DFT results

We ran DFT-HSE06 on MnCu2SO6 (space group #146) (remark: doubtful) and found that its net magnetization is 0.30 μ_B/atom.
When VNbFe4 (space group #216) (fixed VReFe4 cell) is calculated with DFT-r2SCAN (remark: doubtful: the cells may be in different spin or electronic states, so their differences needn't come from the stated change), the net magnetization is 1.55 μ_B/atom.
We ran rVV10 on CsCl-type cobalt monosilicide (alternating spin-up and spin-down (111) planes) and found that its net magnetization is 0.00 μ_B/atom.
We ran DFT-PBEsol on Pr2Fe2O3Se2 (space group #139) ((001) biaxial strain, ε = -1.5%) and found that its net magnetization is 1.13 μ_B/atom.
We ran TPSS on HfMnCoRh (space group #216) and found that its net magnetization is 1.26 μ_B/atom.
When MgCoIrSn (space group #216) ((110) biaxial strain, ε = +1.5%) is calculated with WC, the net magnetization is 0.07 μ_B/atom.
We ran TASK on MnCo3Al2 (space group #65) (at a pressure of 8 GPa) and found that its net magnetization is 0.76 μ_B/atom.
We ran DFT (LDA) on Cu2VAlO4 (space group #164) and found that its net magnetization is 0.18 μ_B/atom.
We ran DFT-r2SCAN on Mn2Ag2AsS6 (space group #12) (alternating spin-up and spin-down (001) planes) and found that its net magnetization is 0.00 μ_B/atom.
We ran WC on CoCu (space group Pm-3m) (at 10 GPa) and found that its net magnetization is 0.72 μ_B/atom.
When L12 Fe3Pt (space group Pm-3m) is calculated with DFT-r2SCAN, the net magnetization is 2.29 μ_B/atom. Measurements on it find a saturation moment per atom of 2.24 μB (Cu3Au type, 0 K, ordered state).
When CaVS3 (space group #62) is calculated with DFT-r2SCAN, the net magnetization is 0.20 μ_B/atom.